Computed values

According to rev-vdW-DF2, a single Ir-for-Rh substitution 3.3 Å deep in Si-terminated RhSi(011) (MnP prototype) (axes b < a < c) has an Ir height above the topmost atoms of the clean surface of -3.32 angstrom, an off-site relaxation distance of iridium of 0.01 angstrom, a shortest Ir–Si distance of 2.40 angstrom, a shortest Ir–Rh distance of 2.85 angstrom, an Ir Bader charge of -1.22 e and a max. host atom displacement of 0.02 angstrom. According to rev-vdW-DF2, Ir in place of one Ta atom 1.2 Å below the Si-terminated TaSi2(10-12) surface has an Ir height above the topmost atoms of the clean surface of -1.49 angstrom, an off-site relaxation distance of iridium of 0.31 angstrom, a shortest Ir–Si distance of 2.45 angstrom, a shortest Ir–Ta distance of 2.96 angstrom, an Ir Bader charge of -1.33 e and a max. host atom displacement of 0.42 angstrom. According to rev-vdW-DF2, the TiSi(210) slab with one Ir atom substituted at the Si site 3.4 Å below its Si/Ti-terminated surface (axes b < c < a) has an Ir height above the topmost atoms of the clean surface of -3.33 angstrom, an off-site relaxation distance of iridium of 0.07 angstrom, a shortest Ir–Si distance of 2.41 angstrom, a shortest Ir–Ti distance of 2.50 angstrom, an Ir Bader charge of -2.06 e and a max. host atom displacement of 0.07 angstrom. At the rev-vdW-DF2 level, a single Ir_Ti substitution 0.2 Å below the (100) surface of TiN shows an Ir height above the topmost atoms of the clean surface of 0.07 angstrom, an off-site relaxation distance of iridium of 0.24 angstrom, a shortest Ir–N distance of 2.16 angstrom, a shortest Ir–Ti distance of 2.99 angstrom, an Ir Bader charge of 0.48 e and a max. host atom displacement of 0.25 angstrom. At the rev-vdW-DF2 level, iridium incorporated at one Si lattice site 2.5 Å beneath the Si-terminated (112) surface of WSi₂ (tetragonal) shows an Ir height above the topmost atoms of the clean surface of -2.26 angstrom, an off-site relaxation distance of iridium of 0.32 angstrom, a shortest Ir–Si distance of 2.48 angstrom, a shortest Ir–W distance of 2.52 angstrom, an Ir Bader charge of -1.10 e and a max. host atom displacement of 0.52 angstrom. At the rev-vdW-DF2 level, a substitutional Ir impurity at a lattice site 2.3 Å beneath the (101̄1) surface of Ru shows an Ir height above the topmost atoms of the clean surface of -2.29 angstrom, an off-site relaxation distance of iridium of 0.01 angstrom, a shortest Ir–Ru distance of 2.56 angstrom, an Ir Bader charge of -0.29 e and a max. host atom displacement of 0.02 angstrom.